{"formula": "gas-phase reaction WH2Cp2 → WHCp2 + H", "xc": "RPBE//PBE0-D3(BJ)", "remark": "not checked against measurements", "reaction enthalpy at 298 K [kJ/mol]": 285.2}
{"formula": "the gas-phase oxidative addition Rh(C2H4)Cp + NH3 → RhH(C2H4)(NH2)Cp", "xc": "CCSD(T)//ωB97X-D3(BJ)", "remark": "the same calculation in ωB97M-V missed its lab check on transition metals' reaction enthalpies", "reaction enthalpy at 298 K [kJ/mol]": -16.9}
{"formula": "gas-phase addition pathway from MoOCl4 + H2O to Mo(OH)2Cl4", "xc": "CCSD(T)//ωB97X-D3(BJ)", "remark": "not checked against measurements", "reaction enthalpy at 298 K [kJ/mol]": 75.4}
{"formula": "gas-phase reaction Zr(OEt)4 → Zr(OH)(OEt)3 + C2H4", "xc": "ωB97M-V//PBE0-D3(BJ)", "remark": "not checked against measurements", "reaction enthalpy at 298 K [kJ/mol]": 61.7, "Gibbs energy of reaction at 298 K and 1 bar [kJ/mol]": 6, "Gibbs energy of reaction at 500 K and 1 bar [kJ/mol]": -34, "Gibbs energy of reaction at 700 K and 1 bar [kJ/mol]": -75}
{"formula": "gas-phase reaction SiH3OH → SiH2OH + H", "xc": "ωB97M-V//PBE0-D3(BJ)", "remark": "not checked against measurements", "reaction enthalpy at 298 K [kJ/mol]": 389.4}
{"formula": "gas-phase reaction TiCl3(NEt2) → TiCl3(NHEt) + C2H4", "xc": "ωB97M(2)//PBE0-D3(BJ)", "remark": "not checked against measurements", "reaction enthalpy at 298 K [kJ/mol]": 93.9}
{"formula": "the gas-phase reaction Ta(NMe2)5 + HF → TaF(NMe2)4 + HNMe2", "xc": "ωB97M-V//PBE0-D3(BJ)", "remark": "not checked against measurements", "reaction enthalpy at 298 K [kJ/mol]": -113.0, "Gibbs energy of reaction at 298 K and 1 bar [kJ/mol]": -128, "Gibbs energy of reaction at 500 K and 1 bar [kJ/mol]": -137, "Gibbs energy of reaction at 700 K and 1 bar [kJ/mol]": -145}
{"formula": "gas-phase reaction TaCl4(NEtMe) → TaHCl4 + MeN=CHMe", "xc": "PBE0-D3(BJ)", "remark": "not checked against measurements", "reaction enthalpy at 298 K [kJ/mol]": 197.5, "reaction entropy at 298 K and 1 bar [J/(mol K)]": 170}